Simulation summary

r2SCAN run on Hf3CS3 (R3m) finished: E_form = -1.45 eV atom⁻¹
r2SCAN run on Hf2MoIn (P4/mmm) finished: E_form = -0.28 eV atom⁻¹
r2SCAN+rVV10 run on CdAgSb (F-43m) finished: E_form = 0.01 eV atom⁻¹
r2SCAN+U run on EuGdCuO4 (I4mm) finished: E_form = -2.75 eV atom⁻¹
r2SCAN run on Ti6C2N (P42/mnm) finished: E_form = -0.99 eV atom⁻¹
r2SCAN run on Co2FeTi (Fm-3m) finished: E_form = -0.31 eV atom⁻¹
r2SCAN run on Y2Pt8B (Amm2) finished: E_form = -0.86 eV atom⁻¹
r2SCAN+U+rVV10 run on TiGeO3 (R-3) finished: E_form = -2.45 eV atom⁻¹
optB86b-vdW run on Cu2Sr (P6/mmm) finished: E_form = -0.10 eV atom⁻¹
r2SCANh run on BeHgSe2 (I-42d) finished: E_form = -0.60 eV atom⁻¹
r2SCAN run on Zr5Re (C2/m) finished: E_form = -0.08 eV atom⁻¹
HSE06 run on Ca3Al4O9 (Cmm2) finished: E_form = -3.14 eV atom⁻¹
r2SCAN+rVV10 run on Cu2GeSeS2 (Cc) finished: E_form = -0.38 eV atom⁻¹
r2SCAN run on Mn3Co4Si (I4/mmm) finished: E_form = -0.30 eV atom⁻¹
r2SCAN+rVV10 run on PaOI2 (R3m) finished: E_form = -2.22 eV atom⁻¹
r2SCANh run on CuLuTe2 (P3m1) finished: E_form = -1.04 eV atom⁻¹